DFT results

[r2SCAN on HSE06 geometries] m-HfO2, pair made of W on the Hf site and Zr on the Hf site (W_Hf–Zr_Hf), charge 0, spin 1, about C1 symmetry, nucleus: Hf with 7 O at 2.04 to 2.25 Å, 3.41 Å from the atom with the most spin (remark: hardly checked against measurements for such a metal; the isotropic part lacks core polarization): isotropic hyperfine coupling constant of ¹⁷⁷Hf = 8.46 MHz, axial part (A∥ − A_iso)/2 of the ¹⁷⁷Hf hyperfine tensor = 0.27 MHz